Formula, Case, Theory, Remark, Result
an O vacancy in amorphous In-Zn oxide (In:Zn = 1:3), 153-atom sample no. 1, DD-PBE0 + transition-state theory with r2SCAN prefactors, a learned potential made the glass; not checked against measurements, "activation energy of the defect's diffusivity (charge +2, 100 to 400 °C) 0.85 eV; log10 of the diffusivity's Arrhenius prefactor in cm²/s (charge +2, 100 to 400 °C) -1.7"
an O vacancy in amorphous In-Ga oxide (In:Ga = 1:5), 180-atom sample no. 6, r2SCAN + transition-state theory, a learned potential made the glass; not checked against measurements; corrected for the glass's own relaxation, "activation energy of the defect's diffusivity (charge +2, 100 to 400 °C) 1.94 eV; log10 of the diffusivity's Arrhenius prefactor in cm²/s (charge +2, 100 to 400 °C) -1.0"
hydrogen interstitial defect in amorphous In-Ga-Zn oxide of metal composition In:Ga:Zn = 1:1:2, "number of atoms: 162, sample index: 4", HSE06 (relaxed in HSE06) + transition-state theory with r2SCAN prefactors, "a learned potential made the glass; the activation energy is too high, to judge by measurements", "activation energy of the defect's diffusivity (charge +1, 100 to 400 °C) 1.52 eV; log10 of the diffusivity's Arrhenius prefactor in cm²/s (charge +1, 100 to 400 °C) -1.4"
an O vacancy in amorphous Ga-Zn oxide (Ga:Zn = 2:1), 168-atom sample no. 5, HSE06 + transition-state theory with r2SCAN prefactors, a learned potential made the glass; not checked against measurements; a lower path may be missing, "activation energy of the defect's diffusivity (charge +2, 100 to 400 °C) 1.34 eV; log10 of the diffusivity's Arrhenius prefactor in cm²/s (charge +2, 100 to 400 °C) -3.0"
hydrogen interstitial defect in amorphous In-Ga-Zn oxide of metal composition In:Ga:Zn = 2:1:1, "number of atoms: 171, sample index: 4", DD-PBE0 + transition-state theory with r2SCAN prefactors, "a learned potential made the glass; the activation energy is too high, to judge by measurements", "activation energy of the defect's diffusivity (charge +1, 100 to 400 °C) 0.98 eV; log10 of the diffusivity's Arrhenius prefactor in cm²/s (charge +1, 100 to 400 °C) -3.0"
oxygen vacancy in amorphous In–Ga–Zn–O (In:Ga:Zn = 1:3:2), "number of atoms: 168, sample index: 2", HSE06 (relaxed in HSE06) + transition-state theory with r2SCAN prefactors, a learned potential made the glass; not checked against measurements, "activation energy of the defect's diffusivity (charge +2, 100 to 400 °C) 1.97 eV; log10 of the diffusivity's Arrhenius prefactor in cm²/s (charge +2, 100 to 400 °C) -0.7"
oxygen vacancy in amorphous In–Ga–Zn–O (In:Ga:Zn = 4:1:1), "number of atoms: 174, sample index: 3", HISS + transition-state theory with r2SCAN prefactors, a learned potential made the glass; not checked against measurements, "activation energy of the defect's diffusivity (charge +2, 100 to 400 °C) 0.98 eV; log10 of the diffusivity's Arrhenius prefactor in cm²/s (charge +2, 100 to 400 °C) -1.6"
interstitial H in amorphous Ga2O3, 180-atom sample no. 6, DD-PBE0 + transition-state theory with r2SCAN prefactors, "a learned potential made the glass; the activation energy is too high, to judge by measurements", "activation energy of the defect's diffusivity (charge +1, 100 to 400 °C) 1.66 eV; log10 of the diffusivity's Arrhenius prefactor in cm²/s (charge +1, 100 to 400 °C) -1.7"